According to r²SCAN, ZnHf<sub>3</sub>N (#221) has a first-step mass gain due to Mg uptake of 59.3 %.
At the r²SCAN level, LuB<sub>3</sub> (#55) shows a first-step mass gain due to Mg uptake of 23.4 %.
At the r²SCAN level, In<sub>2</sub>Sc<sub>6</sub>N (#225) shows a first-step mass gain due to Mg uptake of 18.9 %.
According to r²SCAN, MoTi<sub>3</sub>N (#221) has a first-step mass gain due to Mg uptake of 71.9 %.
At the r²SCAN level, Ni<sub>2</sub>CoThY<sub>3</sub>CsC<sub>9</sub> (#31) shows a first-step mass gain due to Mg uptake of 38.9 %.
At the r²SCAN level, Ni<sub>2</sub>CoThY<sub>3</sub>KC<sub>9</sub> (#7) shows a first-step mass gain due to Mg uptake of 43.4 %.
According to r²SCAN, Y3CoNi2Al3 (P-62m) has a first-step mass gain due to Mg uptake of 2.1 %.
At the r²SCAN level, Cu<sub>2</sub>Zr<sub>2</sub>Lu<sub>2</sub>O (#139) shows a first-step mass gain due to Mg uptake of 2.4 %.